Simulation summary

CrCs2O4 in Pnma, orthorhombic
functional: LAK
computed bandgap: 3.51 eV

matlockite-type BiOBr, on the r2SCAN+rVV10 structure
functional: an optimally tuned hybrid with spin-orbit coupling
computed bandgap: 3.27 eV
experiment: optical gap 2.72 eV (powder, Kubelka-Munk plot, indirect (exponent 1/2), UV-vis diffuse reflectance)